isotropic Eliashberg theory in r2SCAN gives trigonal Sc3Zr2S4 (P-3m1, trigonal) a superconducting critical temperature Tc (isotropic Migdal–Eliashberg, r2SCAN) of 4.4 K.

isotropic Eliashberg theory in r2SCAN gives trigonal Sr2Cu2Ga (P-3m1, trigonal) a superconducting critical temperature Tc (isotropic Migdal–Eliashberg, r2SCAN) of 0.0 K.

isotropic Eliashberg theory in r2SCAN gives Zr7NbGa4 (P-3m1) a superconducting critical temperature Tc (isotropic Migdal–Eliashberg, r2SCAN) of 1.0 K.

isotropic Eliashberg theory in r2SCAN predicts that tetragonal Th2Ge (I4/mcm, tetragonal) has a superconducting critical temperature Tc (isotropic Migdal–Eliashberg, r2SCAN) of 0.0 K.

isotropic Eliashberg theory in r2SCAN gives ZrAs (Fm-3m) a superconducting critical temperature Tc (isotropic Migdal–Eliashberg, r2SCAN) of 7.1 K.

isotropic Eliashberg theory in r2SCAN predicts that trigonal Ti5AlC3H (P3m1, trigonal) has a superconducting critical temperature Tc (isotropic Migdal–Eliashberg, r2SCAN) of 0.6 K.

isotropic Eliashberg theory in r2SCAN gives hexagonal Mg3Ti2B10 (P6/mmm, hexagonal) a superconducting critical temperature Tc (isotropic Migdal–Eliashberg, r2SCAN) of 1.9 K.

isotropic Eliashberg theory in r2SCAN predicts that cubic ScRu2Al (Fm-3m, cubic) has a superconducting critical temperature Tc (isotropic Migdal–Eliashberg, r2SCAN) of 2.7 K.

isotropic Eliashberg theory in r2SCAN gives YRh3B2 (P6/mmm) a superconducting critical temperature Tc (isotropic Migdal–Eliashberg, r2SCAN) of 4.4 K.

isotropic Eliashberg theory in r2SCAN predicts that cubic LuYAu2 (Fm-3m, cubic) has a superconducting critical temperature Tc (isotropic Migdal–Eliashberg, r2SCAN) of 0.7 K.

isotropic Eliashberg theory in r2SCAN predicts that tetragonal PtCuBe2 (P4/mmm, tetragonal) has a superconducting critical temperature Tc (isotropic Migdal–Eliashberg, r2SCAN) of 2.7 K.

isotropic Eliashberg theory in r2SCAN predicts that ScMo2B4 (Immm) has a superconducting critical temperature Tc (isotropic Migdal–Eliashberg, r2SCAN) of 0.7 K.

isotropic Eliashberg theory in r2SCAN gives CdSn3P8 (R-3) a superconducting critical temperature Tc (isotropic Migdal–Eliashberg, r2SCAN) of 0.0 K.

isotropic Eliashberg theory in r2SCAN predicts that tetragonal MoIr (P4/mmm, tetragonal) has a superconducting critical temperature Tc (isotropic Migdal–Eliashberg, r2SCAN) of 0.3 K. When MoIr (hexagonal, P63/mmc) is measured, the superconducting temperature is 1.85 K.

isotropic Eliashberg theory in r2SCAN predicts that LiPdH (P-6m2) has a superconducting critical temperature Tc (isotropic Migdal–Eliashberg, r2SCAN) of 0.5 K.

isotropic Eliashberg theory in r2SCAN predicts that hexagonal RuBe3 (P63/mmc, hexagonal) has a superconducting critical temperature Tc (isotropic Migdal–Eliashberg, r2SCAN) of 6.0 K.

isotropic Eliashberg theory in r2SCAN predicts that hexagonal LaCuCd (P-62m, hexagonal) has a superconducting critical temperature Tc (isotropic Migdal–Eliashberg, r2SCAN) of 2.8 K.

isotropic Eliashberg theory in r2SCAN predicts that SrAgAu4 (F-43m) has a superconducting critical temperature Tc (isotropic Migdal–Eliashberg, r2SCAN) of 0.1 K.

isotropic Eliashberg theory in r2SCAN predicts that cubic YRh2 (Fd-3m, cubic) has a superconducting critical temperature Tc (isotropic Migdal–Eliashberg, r2SCAN) of 0.0 K.

isotropic Eliashberg theory in r2SCAN gives Ba3SrPb3Si (Imm2) a superconducting critical temperature Tc (isotropic Migdal–Eliashberg, r2SCAN) of 0.0 K.

isotropic Eliashberg theory in r2SCAN predicts that orthorhombic Sc2ZrS4 (Cmmm, orthorhombic) has a superconducting critical temperature Tc (isotropic Migdal–Eliashberg, r2SCAN) of 2.7 K.

isotropic Eliashberg theory in r2SCAN predicts that tetragonal Rb2Nb4O5F2 (I4/mmm, tetragonal) has a superconducting critical temperature Tc (isotropic Migdal–Eliashberg, r2SCAN) of 0.0 K.

isotropic Eliashberg theory in r2SCAN gives tetragonal LaIrGe (I41md, tetragonal) a superconducting critical temperature Tc (isotropic Migdal–Eliashberg, r2SCAN) of 0.0 K. Experimentally, it has a superconducting temperature of 1.64 K (tI12 (LaPtSi)).

isotropic Eliashberg theory in r2SCAN predicts that cubic ZrCu2Cd (Fm-3m, cubic) has a superconducting critical temperature Tc (isotropic Migdal–Eliashberg, r2SCAN) of 0.0 K.

isotropic Eliashberg theory in r2SCAN gives tetragonal Ti2Nb8Cu (I4/mmm, tetragonal) a superconducting critical temperature Tc (isotropic Migdal–Eliashberg, r2SCAN) of 12.4 K.